Simulation summary

| Formula | Space group | System | Functional | Remark | Result |
|---|---|---|---|---|---|
| rhombohedral Cr6Ta7(10-11) | R-3m, rhombohedral | 8.4 Å thick | HSEsol | - | electron work function 4.12 eV |
| Mg4Pt2InAl | P-6m2 | - | SG4 | - | N(E) within ~0.2 eV of E_F 0.335 states/eV per atom |
| hexagonal CuGeU(11-20) | P-6m2, hexagonal | 8.2 Å thick | PBEsol | - | net spin moment 0.91 Bohr magnetons per atom |
| monoclinic Ag2In2STe3 | C2, monoclinic | - | HSE06 | - | calculated widest DOS gap near the Fermi level E_F 1.042 eV; calculated E_LUMO − E_HOMO 1.042 eV |
| rhombohedral Ba2LaO6Ta | R-3, rhombohedral | N_{O} defect, 1/18 substitution | r2SCAN+D3(BJ)-ATM | doubtful | calculated widest DOS gap near the Fermi level E_F 1.896 eV |
| rhombohedral Cu2NiSr(10-10) | R-3m, rhombohedral | 4.7 Å thick | PBEsol | - | electron work function 3.27 eV |
| monoclinic Ga2In6Se7Te | Cm, monoclinic | - | HSE06+D3 | - | average volume per atom 29.7 Å³ per atom |
| rhombohedral CsCu3K2Sb2 | R-3m, rhombohedral | K_{Cs}^{0} defect, 32 atoms per supercell, pure elements as reference | HSE06 | doubtful: it includes the strain energy of another functional's geometry | formation energy 0.15 eV |
| trigonal K3Nb2O9Ti | P-3m1, trigonal | V_{K}^{0} defect (site 2 of 2), 30 atoms per supercell | HSEsol | - | N(E) within ~0.4 eV of E_F 0.376 states/eV per atom |
| Bi2I2SSe | - | Cl_{I} defect (site 2 of 2) in a sheet, 1/12 substitution | r2SCAN | doubtful | E_vac − E_VBM 6.39 eV |
| YbIn3 | - | (111) film, about 8 Å thick, with Ga for the outermost In | WC | - | calculated energy gap 0.00 eV |
| trigonal Co3Si2 | P-3m1, trigonal | Al_{Si} defect, 1/12 substitution | PBEsol | - | ΔE_sub 1.09 eV |
| tetragonal Ag2CaS4Sn | I-42m, tetragonal | Cl_{S} defect, 1/16 substitution | HSE06 | doubtful: a missing or small moment may come from starting with too little spin, or none | calculated widest DOS gap near the Fermi level E_F 1.433 eV; calculated E_LUMO − E_HOMO 0.000 eV |
| Y3Pd2 | R-3 | neutral H interstitial, 30-atom cell, Y-rich | MS-PBEl | doubtful: it includes the strain energy of another functional's geometry | formation energy -0.79 eV |
| trigonal BaMgO2 | P3121, trigonal | - | rigid-ion Morse (force field) | - | Voigt–Reuss–Hill shear modulus 25.65 GPa; polycrystalline Young's modulus (Hill) 68.50 GPa; elastic stiffness c11 106.3 GPa; elastic stiffness c12 59.23 GPa; elastic stiffness c13 52.78 GPa; elastic stiffness c33 87.35 GPa |
| CaVB4 | P6/mmm | - | r2SCAN+rVV10 | - | N(E) within ~0.2 eV of E_F 0.377 states/eV per atom |
| tetragonal NaPoSe2(001) | I41/amd, tetragonal | 11.9 Å thick | PBEsol | - | E_surf 0.34 J/m² |
| hexagonal GeSb3Zr5 | P63/mcm, hexagonal | - | r2SCAN+D3(BJ)-ATM | - | N(E) within ~0.4 eV of E_F 0.445 states/eV per atom |
| tetragonal Ba2O6RuTi | I4/mmm, tetragonal | Ti_{Ba}^{0} defect, 30 atoms per supercell | HSE03 | - | total magnetic moment per cell 4 Bohr magnetons; maximum spin magnetic moment on a single atom 1.175 Bohr magnetons |
| rhombohedral AlSbTeZn(11-20) | R3m, rhombohedral | 4.3 Å thick | LAK | - | electron affinity (EA) 3.28 eV |
| tetragonal B2CS(110) | I-42d, tetragonal | 8.8 Å thick | HSEsol | - | calculated lowest direct bandgap 2.176 eV |
| rhombohedral C2Hf3N2Zr | R3m, rhombohedral | - | GAM | - | N(E) within ~0.4 eV of E_F 0.233 states/eV per atom |
| hexagonal Al3As2Sb | P63mc, hexagonal | - | HSE06 | - | calculated lowest direct bandgap 1.404 eV |
| orthorhombic In3SnTi12 | Pmmm, orthorhombic | - | LDA | - | N(E) within ~0.4 eV of E_F 1.473 states/eV per atom |
| NaAuI₄O₁₂ | No. 1 | substitutional Ti on the I site (site 2 of 4), 1 of 8 replaced | vdW-DF-C09 | - | calculated E_LUMO − E_HOMO 0.339 eV |
| tetragonal Ag2BInS4(100) | I-4, tetragonal | 8.3 Å thick | HSE06 | - | electron affinity (EA) 3.74 eV |
| tetragonal CoSiY | P4/nmm, tetragonal | V_{Y}^{0} defect, 24 atoms per supercell | PBEsol | - | N(E) within ~0.4 eV of E_F 0.782 states/eV per atom |
| trigonal Cl6MnNi | P-31m, trigonal | Cl_{i}^{0} defect, 24 atoms per supercell, pure elements as reference | HSE06 | doubtful: it includes the strain energy of another functional's geometry | formation energy 1.08 eV |
| Mg2Zn4S5Se | P1 | - | r2SCAN | - | average volume per atom 21.1 Å³ per atom |
| tetragonal CdMgSe4Zn2 | I-42m, tetragonal | Cu_{Mg} defect, 1/5 substitution | r2SCAN+D3(BJ)-ATM | - | ΔE_sub 3.10 eV |
| hexagonal AlMo2N | P63/mmc, hexagonal | - | BLYP | - | N(E) within ~0.4 eV of E_F 0.672 states/eV per atom |
| tetragonal Al3ScZr12 | P4/mmm, tetragonal | V_{Al}^{0} defect (site 2 of 2), 32 atoms per supercell | PBEsol | - | N(E) within ~0.4 eV of E_F 1.093 states/eV per atom |